A surface Hf atom (bonded to 6 O, and to O of the adsorbate; 1.0 Å below the adsorbate-free surface's top heavy atom) beside reacted Si(OEt)4 (split into C6H15O3Si (on Hf and O) and C2H5O (on Hf)) on pristine (001) facet of m-HfO2 (areal coverage of 0.95 per square nanometer) was studied in PBEsol ΔSCF on r2SCAN+rVV10 geometries (remark: its lab check passed, but had no case like this; the surface is metastable, as it has a lower form; its calibration, in a metal, may not carry over; other products may be lower; less sure for a transition metal in a compound), where its BE(Hf 4f7/2) relative to E_vac of the surface prior to adsorption (single-line experimental calibration) equals 21.61 eV.